At the r2SCAN meta-GGA level, a Ga atom (bonded to 4 O; 3.96 Å from the defect) at an O vacancy (charge +2; the missing O was bonded to 3 Ga; nearest metals Ga at 1.7 Å, Ga at 2.0 Å, Ga at 2.8 Å, Ga at 3.3 Å and Ga at 3.3 Å) in amorphous Ga₂O₃ (a-Ga₂O₃) (remark: not checked against measurements; a learned potential made the glass; includes a lasting rearrangement of the glass; without the cell's charged background, about 0.2 eV higher per unit of positive charge; with the core hole its sign may differ) shows an initial-state ΔBE(Ga 1s) vs. the Ga mean in the defect-free film of -0.01 eV and an initial-state gallium 1s core-electron binding energy minus that of the same atom without the defect of -0.08 eV.

According to RPBE, the Mo-P pair (MoW–PSe) in 2H-tungsten diselenide [P6₃/mmc] (2H structure with measured lattice constants, Cs-symmetric defect in charge state 0) has an average distance between the defect P atom and 2 neighboring W atoms of 2.415 Å.